First-principles data

Within SCAN, AgCuAl2S4 (space group I-42m) (biaxially strained by +1% in the (001) plane) is found to have a calculated energy gap of 1.73 eV. Within DFT (PBEsol), SrMoS4 (space group I4_1/amd) is found to have an orientationally averaged effective hole mass (harmonic average) of 1.879 mₑ. Cs4BeAsP (space group R3m) was studied in rSCAN, where its orientationally averaged effective hole mass (harmonic average) equals 1.295 mₑ. KVF2Cl2 (space group P4/mmm) was studied in MACE-MPA-0 (machine-learned potential), where its B0 equals 46 GPa.